{"compound": "dissociation of adsorbed Al(CH3)2Cl into adsorbed Al(CH3)2 and Cl on Mo(321)", "method": "r2SCAN+rVV10//rev-vdW-DF2", "remark": "the same calculation in rev-vdW-DF2 missed its lab check; it probably has a faster way to split; no saddle, as the path falls straight to the products; the top lies below the separated reactants or products", "maximum energy along the proposed reaction path, relative to the adsorbed reactant [eV]": -0.10, "barrier along the proposed path, relative to the gas-phase reactant [eV]": -3.23}